Computed values

hexagonal TiWAlC (No. 186) | PET-OMAD-S (machine-learned potential) | cell volume per atom: 13.2 Å3/atom
hexagonal WMoCo₆ (No. 187) | RPBE | heat of formation: -0.03 eV/atom
monoclinic W₃Re (No. 10) | DFT-PBEsol | electronic density of states near the Fermi level (within about 0.4 eV): 0.685 states/eV per atom
hexagonal SnC (No. 186) | DFT-PBEsol | harmonic mean of the directional hole effective masses: 0.181 m_e
rhombohedral Ag₂TaNbO₆ (No. 148), superlattice with a 1 + 1 repeat | PBE0@PBE | calculated bandgap: 4.25 eV
PbSe, isolated sheet, parallel-stacked bilayer with Pb in the hollow position | DFT-HSE06 | calculated lowest direct band-gap energy E_dir: 0.744 eV
tetragonal MnCrRhCo (No. 129), superlattice with a 1 + 1 repeat | RPBE | electronic density of states near the Fermi level (within about 0.4 eV): 0.856 states/eV per atom | spin polarisation of the electronic states near the Fermi level: 74.64 % | maximum site-projected spin moment: 3.376 μB
Zn4TeSeS2 (P-4m2), 1 + 1 superlattice | DFT-PBE (remark: doubtful) | harmonic mean of the directional hole effective masses: 0.545 m_e
triclinic TaNbMo₂As₄ (No. 2), superlattice with a 2 + 2 repeat | DFT-PBE | average distance from Ta to its 6 nearest neighbors: 2.676 Å
tetragonal Sn₄TeSSe₂ (No. 123), superlattice with a 2 + 2 repeat | DFT-r2SCAN (remark: doubtful: it includes the strain energy of another functional's geometry) | heat of formation: -0.35 eV/atom
InGaSe₂, isolated sheet, 2L, θ = 180°, Se atop Ga | GLLB-SC | calculated lowest direct band-gap energy E_dir: 1.903 eV
Sn2S3Se (P3m1) | PBE+D3(BJ) | heat of formation: -0.48 eV/atom
InAlO3, sheet, two layers, turned 180°, O over a deeper O | HSE03 (remark: doubtful: the step to a band edge, which was taken from another method's bands, may not hold here) | calculated bandgap: 0.00 eV
zincblende GaAs (No. 216) | DFT-r2SCAN | bulk modulus B_0: 74 GPa [lab value: bulk modulus 75.4 GPa (zincblende)]
monoclinic CuNiInSb (No. 6), superlattice with a 1 + 1 repeat | DFT-PBE | electronic density of states near the Fermi level (within about 0.4 eV): 0.445 states/eV per atom
YInCl₂, isolated sheet | PET-OMat-S (machine-learned potential) (remark: doubtful: it includes the strain energy of another functional's geometry) | heat of formation: -1.25 eV/atom